With DFT (PBEsol), we obtain for C1 N2 Na2 (010) [C2/m] (thickness t = 4.9 Å) a conduction band minimum below the vacuum level of 1.53 eV.

With SOGGA, we obtain for Br4 Hg1 Pb2 (001) [C2/m] (thickness t = 14.4 Å) (remark: doubtful: it includes the strain energy of another functional's geometry) a surface energy per unit area of 0.13 J/m².

Calculations on substitutional Cu on the Ru site in Al1 Ru2 Si1 [P4/mmm] (1 out of 16) with DFT (PBEsol) yield a density of states within about 0.4 eV of the Fermi energy of 0.311 states/eV per atom.

With HSE06 hybrid DFT, we obtain for Ag1 F4 Pd1 (001) [P2<sub>1</sub>/c] (thickness t = 5.6 Å) a work function of 7.79 eV.

With r²SCAN+rVV10, we obtain for Be2 P4 Si1 Sn1 (100) [I-4] (thickness t = 13.1 Å) a surface energy per unit area of 1.38 J/m².

Calculations on Mn6Fe5Ge [Cmmm] with r2SCAN meta-GGA yield a computed band gap of 0.00 eV.

With WC, we obtain for As3 Ga1 La2 Rh4 [C222] a density of states within about 0.4 eV of the Fermi energy of 0.666 states/eV per atom.

Calculations on substitutional Sr on the Ca site in cubic CaSiO<sub>3</sub> perovskite [Pm-3m] (doped with 25% strontium) with DD-RSH-CAM yield a computed width of the largest electronic gap close to E<sub>F</sub> of 7.352 eV and a computed HOMO-LUMO gap of 7.352 eV.

With DFT-LDA, we obtain for Ca1 Ga4 (100) [I4/mmm] (thickness t = 10.8 Å) (remark: doubtful) a density of states within about 0.2 eV of the Fermi energy of 0.350 states/eV per atom.

With DFT (PBEsol), we obtain for Sr2IrCuO6 [I4/m] (remark: not the ground state) a magnetic moment per atom of 0.31 μB per atom.

Calculations on Hf5 Nb1 Rh4 [P4/mmm] with DFT (PBEsol) yield a computed band gap of 0.00 eV.

Calculations on Co1 Si1 Ti1 [Pnma] with OFR2 yield a computed band gap of 0.00 eV.